Computed values

Q: What does r2SCAN+rVV10 give for a free-standing Hf<sub>0.5</sub>Zr<sub>0.5</sub>O<sub>2</sub> slab (parent phase: tetragonal P42/nmc, orientation: (112), cation layers: 8) (indexed on a 3.6 × 3.6 × 5.2 Å cell, Hf and Zr in alternate planes, in-plane lattice relaxed, with areas as cut, bare) (remark: not checked against measurements; the film left that phase as it relaxed, and what it became depends on the search)?
A: The mean bond length in cation layer 1 (counted from the surface, mean of both faces) is 2.070 Å, the mean bond length in cation layer 2 (counted from the surface, mean of both faces) is 2.134 Å, the mean bond length in cation layer 3 (counted from the surface, mean of both faces) is 2.137 Å and the mean bond length in cation layer 4 (counted from the surface, mean of both faces) is 2.142 Å.

Q: What does r2SCAN+rVV10 give for a freestanding (111)-oriented ZrO<sub>2</sub> thin film 4 cation layers thick, cut from the ferroelectric orthorhombic Pca2_1 phase (polar axis c, with 1 × (OH⁻ added on the positive face and H⁺ added on the negative face) per 46 Å² cell) (remark: not checked against measurements)?
A: The mean bond length in cation layer 1 (counted from the polarization's positive face) is 2.150 Å, the mean bond length in cation layer 2 (counted from the polarization's positive face) is 2.147 Å, the mean bond length in cation layer 3 (counted from the polarization's positive face) is 2.148 Å and the mean bond length in cation layer 4 (counted from the polarization's positive face) is 2.125 Å.

Task: estimate the r2SCAN+rVV10 result for an antipolar Pbca HfO<sub>2</sub> (010) slab in vacuum (2 cation layers) (indexed on a 10.0 × 5.2 × 5.0 Å cell, bare) (remark: not checked against measurements; the film left that phase as it relaxed, and what it became depends on the search).
Answer: mean bond length in cation layer 1 (counted from the surface, mean of both faces) 2.049 Å